fluorine ad-atom on a single freestanding sheet of 2H-phase WSe2 by rev-vdW-DF2 (remark: not checked against measurements) → formation energy of the neutral defect relative to gas-phase F2 -0.74 eV
H substitutional at the S site of freestanding single-layer 1T-ZrS2 by HSE06 (remark: depends on the cell's size; a lower bound, as the guest's own compounds aren't counted; not checked against measurements) → formation energy of the neutral defect under Zr-rich conditions, with μ_H referenced to H2 gas -0.05 eV, formation energy of the neutral defect under S-rich conditions, with μ_H referenced to H2 gas 2.59 eV
Zn replacing B next to a vacant N site in a free-standing h-BN monolayer by HSE06 (remark: not checked against measurements) → formation energy when neutral (from hcp Zn, α-B and N2 gas) 8.26 eV
free-standing InSe monolayer with Bi at the In site by HSE06 (remark: not checked against measurements) → ΔH_f for q = 0 with solid Bi and solid In as reservoirs 1.74 eV
sodium adatom on free-standing single-layer 1T-PtSe2 by HSE06 (remark: depends on the cell's size; a hybrid suits the metal reservoir poorly; not checked against measurements) → E_f(q = 0), μ_Na = μ(bcc Na) -0.43 eV
S vacancy filled by CH2 in a freestanding 2H-WS2 monolayer by r2SCAN+rVV10 (remark: not checked against measurements) → formation energy when neutral (from graphite, H2 gas and α-S) 2.08 eV
Ni adatom on a freestanding GaS monolayer by r2SCAN+rVV10 (remark: not checked against measurements) → neutral defect formation energy referenced to fcc Ni 1.92 eV
monolayer penta-PdSe2 (free-standing) containing Rh_Pd by HSE06 (remark: a hybrid suits the metal reservoir poorly; a lower bound, as the guest's own compounds aren't counted; not checked against measurements) → formation energy in charge state 0, Se-rich conditions, with Rh in equilibrium with fcc Rh -0.77 eV, formation energy in charge state 0, Pd-rich conditions, with Rh in equilibrium with fcc Rh 0.53 eV
V_Ti in free-standing monolayer TiS3 by HSE06 (remark: the same atoms are lower as another defect; not checked against measurements) → ΔH_f for q = 0 with hcp Ti as the reservoir 6.57 eV, formation energy at q = 0 under titanium-rich conditions 6.57 eV, formation energy at q = 0 under sulfur-rich conditions 2.08 eV
As substitutional at the S site of freestanding single-layer 1T-SnS2 by r2SCAN+rVV10 (remark: a lower bound, as the guest's own compounds aren't counted; not checked against measurements) → neutral-state formation energy at Sn-rich chemical potentials, with solid arsenic as the As source 1.60 eV, neutral-state formation energy at S-rich chemical potentials, with solid arsenic as the As source 2.29 eV
Ti_ad on the S-terminated surface of free-standing monolayer WSSe (Janus 2H) by r2SCAN+rVV10 (remark: not checked against measurements) → ΔH_f for q = 0 with hcp Ti as the reservoir 2.15 eV
P on Se's site in free-standing monolayer 1T-ZrSe2 by rev-vdW-DF2 (remark: depends on the cell's size; a lower bound, as the guest's own compounds aren't counted; not checked against measurements) → neutral formation energy, Zr-rich, with P from black P -0.18 eV, neutral formation energy, Se-rich, with P from black P 1.76 eV